Q: What does r2SCAN give for Mg2HfPt (F-43m)?
A: The distance between the nearest magnesium and hafnium atoms is 2.84 angstrom, the shortest Mg–Mg distance is 2.84 angstrom and the distance between the nearest magnesium and platinum atoms is 2.84 angstrom.

Task: estimate the r²SCAN + SOC result for Cs4AuI3 (Cmmm).
Answer: r²SCAN bandgap including SOC 3.69 eV